crystal  symmetry  case  theory  volume [Å^3/atom]
MgCdTe2  P4/mmm  -  rev-vdW-DF2  27.3
GaAlY₄N₆  C2/m  -  PET-OMat-S (machine-learned potential)  13.1
Sn2AsTe  R-3m  -  MACE-MPA-0 (machine-learned potential)  28.0
Ba₃SSe₂  P3̄m1  -  WC  34.2
AgInGa4S4Se4  P-42m  -  r²SCAN  24.2
In3Al2P2Sb3  R3m  +3% uniaxial strain along [1-100]  PET-OMat-S (machine-learned potential)  30.0
Pb2GeSn  Pmm2  -  HISS  34.2
Tl2PdCl3Br  Amm2  -  PBEsol  30.3
Ga7P2As2Sb3  R3m  -  PBEsol+D3  24.4
Ga₃AlSb₃As  Pm  -  r²SCAN  27.4
Ti₃HfCN  Amm2  -  vdW-DF  14.0
SrCaMg4Zn2Sn2  Amm2  -  BEEF-vdW  26.0
LiNa₃Cs₂AsP  Pm  -  SG4  30.6
Sc₂InYTe₂  P4mm  -  vdW-DF2  29.4
ordered Bi₂Se₀.₅Te₂.₅  R3̄m  uniaxial [11̄00] strain of +1.6%  LDA  32.3
Ir₃Pt  Cmmm  -  PET-MAD-S 1.6 (machine-learned potential)  14.5